HoCoCd2Ga3 (P-4m2) | MACE-MPA-0 (machine-learned potential) | bulk modulus B: 74 GPa
O9STe2 (Cmmm) | SevenNet-0 (machine-learned potential) | bulk modulus B: 115 GPa
Al7Cd (P4/mmm) | DFT (r2SCAN) | bulk modulus B: 83 GPa
B4FePd3 (Pm) | PET-OMat-S (machine-learned potential) | bulk modulus B: 195 GPa
CdZnS2 (P3m1) | PBE+D3 | bulk modulus B: 66 GPa
O5PW (P4/nmm) | MACE-MPA-0 (machine-learned potential) | bulk modulus B: 108 GPa
CdHgTe4Zn2 (Cm) | PET-OMat-S (machine-learned potential) | bulk modulus B: 38 GPa
InRbS2 (I4/mcm) | MACE-MPA-0 (machine-learned potential) | bulk modulus B: 22 GPa
B2 ScCu (Pm-3m) | DFT (PBE) | bulk modulus B: 88 GPa
hcp nickel (P6_3/mmc) | DFT (PBE) | bulk modulus B: 195 GPa [experiment: Ni (fcc, Fm-3m): bulk modulus = 177.3 GPa]
zinc germanium nitride (P3m1) | CHGNet 0.3.0 (machine-learned potential) | bulk modulus B: 115 GPa
NiPt6Si (P4/mmm) | MACE-MPA-0 (machine-learned potential) | bulk modulus B: 242 GPa